| Formula | System | Functional | Remark | Result |
|---|---|---|---|---|
| bare W(110) slab | tetrakis(dimethylamido)hafnium adsorbed on a full inhibitor layer of 2,2,6,6-tetramethyl-3,5-heptanedione (enol) (bound by Hthd → C11H19O2* + ½ H2; 1.3 per nm²), 10 Pa gas pressure, 1.48 nm² cell | transition-state theory on optB88-vdW//r2SCAN+rVV10 | not checked against measurements; with estimated vibrations | log10 of the equilibrium fractional coverage by the intact molecule, ignoring reactions (250 °C) -5.7 |
| amorphous SiO2 surface bearing 4.1 OH groups per nm² | reaction [C6H5N]H* + MoO2Cl2 → [C6H5N]MoO2Cl* + HCl at a full inhibitor layer of aniline (bound by aniline + OH* → C6H6N* + H2O; 3.4 per nm²), 10 Pa gas pressure, 1.45 nm² cell | transition-state theory on ωB97M-V//r2SCAN+rVV10 | not checked against measurements; one patch of a glass that a learned potential made; the slab has a lower form; with estimated vibrations | log10 of the net rate per site in s⁻¹, ignoring competing reactions (250 °C) -11.8; log10 of the net rate per site in s⁻¹, ignoring competing reactions (400 °C) -9.2; log10 of the net rate per site in s⁻¹, ignoring competing reactions (550 °C) -7.6 |
| the reaction Si(CH3)(N(CH3)2)* → N(CH3)2* + SiCH3* on Mo(110) | - | harmonic transition-state theory on rev-vdW-DF2 | this method missed its lab check on barriers | log10 of the forward rate constant in s⁻¹ (200 °C) 10.6; log10 of the forward rate constant in s⁻¹ (300 °C) 11.0; log10 of the forward rate constant in s⁻¹ (400 °C) 11.3; log10 of the backward rate constant in s⁻¹ (300 °C, per site at unit coverages) 5.2 |
| magnesium- and hafnium-codoped wurtzite AlN, with 8.33% and 8.33% of cation sites occupied, respectively | single-domain (0001) epitaxial film, -3% biaxial strain, alloy modeled by one Al40Mg4Hf4N48 SQS | r2SCAN+rVV10 | this method missed its lab check | piezoelectric constant d33,f of a clamped film (along its normal) 3.34 pm/V |